First-principles data

We ran PBEsol on Rb2CdF4 (space group I4/mmm) ((001)-plane biaxial strain: +0.8%) (remark: without LO-TO splitting) and found that its top zone-centre optical mode is 388 1/cm. When VNi5 (space group Cmmm) is calculated with MACE-MPA-0 (machine-learned potential), the isotropic shear modulus μ (Hill approximation) is 103.8 GPa, the polycrystalline Young's modulus (Hill) is 268.0 GPa, the VRH Poisson's ratio is 0.291, the polycrystalline longitudinal sound velocity is 6.416 km/s, the aggregate shear-wave velocity VS is 3.483 km/s and the elastic Debye temperature θD is 518.0 K. When LaBiTiAlO6 (space group R3) is calculated with MACE-MPA-0 (machine-learned potential) (remark: without LO-TO splitting), the top zone-centre optical mode is 632 1/cm. We ran HSE12s on Ca2CuAuGa (space group Cm) and found that its calculated Eg is 0.0 eV. We ran r²SCAN on SrMg2Sn2 (space group I4/mmm) and found that its ρ is 4.407 g/cm3, its average nearest-neighbour interatomic distance is 3.047 angstrom, its a-axis lattice constant is 4.769 angstrom, its lattice parameter c is 12.38 angstrom and its average of the 4 shortest interatomic distances from the Mg site is 2.902 angstrom. When Cd2PbS2Te (space group Imm2) is calculated with HSE06, the calculated direct band gap is 2.258 eV. When RbIO3 (rubidium iodate) (space group Pmn21) is calculated with DSH, the onset energy of strong light absorption (abs. coeff. 10/μm) is 4.977 eV, the reflectance (589 nm) is 10.45 %, the real part of the complex refractive index at 589 nm is 1.955, the absorption index k at 589 nm is 0.000, the real part of the complex refractive index at 193 nm is 2.155 and the absorption index k at 193 nm is 0.843. When Pb2Sb2STe4 (space group R3m) is calculated with PBE0, the calculated direct band gap is 0.853 eV. When V3Ag4 (space group P6/mmm) is calculated with HSE06, the N(E) within ~0.2 eV of EF is 0.471 states/eV per atom. When CsVS2 (space group C2/c) is calculated with r²SCAN, the E_form is -1.4 eV per atom. We ran r²SCAN on MgTaRh2 (space group I4/mmm) and found that its phonon contribution to the basal-plane electrical resistivity at 300 K is 55.42 μΩ-cm, its c-axis ρe-ph at 300 K is 9.477 μΩ-cm, its electron-phonon interaction constant lambda is 0.317 and its electron mean free path at 300 K is 9.514 nm. We ran HSE06 on Zr3Ir6Fe2Co (space group C2/m) (remark: doubtful: the cell isn't fully relaxed) and found that its calculated Eg is 0.0 eV.